Simulation summary

According to DD-PBE0 on HSE06 geometries, the Cl–Y complex (ClO–YZr) in monoclinic zirconium dioxide (P2_1/c, no. 14) (charge -1, spin 1/2, on the O site with 3 Zr at a mean 2.09 Å, about C1 symmetry, nucleus: Zr with 7 O at 2.06 to 2.29 Å, 5.56 Å from the atom with the most spin) (remark: hardly checked against measurements for such a metal; much of the isotropic part may be the PAW potential's error; the isotropic part is numerically unsure by about 3 MHz; the orbital term is left out, and may be large; the isotropic part lacks core polarization) has an isotropic hyperfine parameter a for zirconium-91 of -5.30 MHz.
According to PBEsol on HSE06 geometries, Al on Si's site next to P on Si's site in ZrSiO4 (I41/amd) (charge +1, spin 1/2, about Cs symmetry, nucleus: Zr with 8 O at 2.12 to 2.34 Å, 2.34 Å from the atom with the most spin) (remark: the isotropic part is numerically unsure by about 3 MHz; the isotropic part lacks core polarization) has an isotropic hyperfine parameter a for zirconium-91 of 4.57 MHz.
According to PBEsol on HSE06 geometries, Y on Hf's site next to interstitial H in HfZrO4 (Pc) (polar orthorhombic phase, Hf and Zr in alternate (001) planes, charge +1, spin 1/2, about C1 symmetry, nucleus: Zr with 7 O at 2.09 to 2.27 Å, 2.11 Å from the atom with the most spin) (remark: the isotropic part is numerically unsure by about 3 MHz; the isotropic part lacks core polarization) has an isotropic hyperfine parameter a for zirconium-91 of 8.08 MHz.